Simulation summary

r²SCAN run on cubic indium sesquioxide, C_O-Ge_In associate, charge +3, C1 symmetry, atom: the defect's C, with 2 O and 1 Ge as neighbours finished: on-site force constant along the stiffest axis (all other atoms fixed) = 61.6 eV/Å², on-site force constant along the intermediate principal axis (all other atoms fixed) = 53.9 eV/Å², self-force constant along the softest principal axis with the rest of the lattice frozen = 14.8 eV/Å²